DFT results

formula; case; functional; remark; transition-state energy relative to the isolated neutral dangling bond and gas-phase HCl [eV]
silicon dangling bond back-bonded to three silicon atoms near the interface of Al2O3 with Si(001); 0.5 Å into the Si from interface 2, the lower (001) face of Si against Al2O3, total charge 0, reaction: among the atoms of Si• + HCl, a step that breaks O-H; r2SCAN+rVV10; "one path at one site in one model; a more direct path may be much lower; more than one step, with one saddle converged; not checked against measurements"; 0.34